DFT results

Formula; Space group; System; Method; Result
YAg2Ga2; Fmmm; -; r2SCAN; "density of states within about 0.4 eV of the Fermi level 0.474 states/eV per atom; highest zone-centre vibration of the computed cell 250.8 cm⁻¹"
V10InGa; C2/m; +2% biaxial strain in the (100) plane, other dimensions held; HSE06; "density of states within about 0.4 eV of the Fermi level 0.572 states/eV per atom; energy relative to the unstrained cell 14.58 meV/atom; mean in-plane stress, positive in tension 8.038 GPa"
W8SiGe3; P422; -; r2SCAN; density of states within about 0.4 eV of the Fermi level 0.610 states/eV per atom
ScTi5W2Zn4; I4/mmm; -; r2SCAN+D3(BJ); "density of states within about 0.4 eV of the Fermi level 0.788 states/eV per atom; spin polarisation near the Fermi level -4.12 %; largest spin moment on one atom 1.004 μB"
Ni5Sb; Cmmm; -; r2SCAN; density of states within about 0.4 eV of the Fermi level 1.260 states/eV per atom
PdAuO2; P2/m; -; r2SCAN; "density of states within about 0.4 eV of the Fermi level 0.274 states/eV per atom; highest zone-centre vibration of the computed cell 581.4 cm⁻¹"
W4Mo; P-1; -; PBEsol; density of states within about 0.4 eV of the Fermi level 0.520 states/eV per atom
TaWS4; P1; -; optB88-vdW; density of states within about 0.4 eV of the Fermi level 0.446 states/eV per atom
CdAlSbO; Cm; -; PBEsol+D3(BJ); density of states within about 0.4 eV of the Fermi level 0.168 states/eV per atom
BaCaMo4O8; Amm2; [001] axis strained by +3.6%, remaining dimensions unchanged; MS-B86bl; density of states within about 0.4 eV of the Fermi level 0.322 states/eV per atom
Sc8Zr2MgZn; I4/mmm; -; PBEsol; "density of states within about 0.4 eV of the Fermi level 1.373 states/eV per atom; shear modulus (Hill average) 31.40 GPa; Young's modulus (Hill average) 80.89 GPa; elastic constant C11 90.51 GPa; elastic constant C12 42.29 GPa; elastic constant C13 56.93 GPa"
CrTe2; Pa-3; -; LDA; "density of states within about 0.4 eV of the Fermi level 0.713 states/eV per atom; spin polarisation near the Fermi level -1.65 %; largest spin moment on one atom 2.788 μB"
Pt4Pd6LiNi; I4/mmm; -; AM05; "density of states within about 0.4 eV of the Fermi level 1.422 states/eV per atom; spin polarisation near the Fermi level -11.61 %; largest spin moment on one atom 0.754 μB"
HfTa2Zr3N6; P-6m2; -; r2SCAN+SOC; density of states within about 0.4 eV of the Fermi level 0.350 states/eV per atom
WIrRh2; Cmcm; -; HSE06; "density of states within about 0.4 eV of the Fermi level 0.516 states/eV per atom; highest zone-centre vibration of the computed cell 247.8 cm⁻¹; energy of mixing from WIr3 and WRh3 in the P63/mmc structure -2.960 meV/atom"
Si6GeCSn4; C2; -; WC; density of states within about 0.4 eV of the Fermi level 0.138 states/eV per atom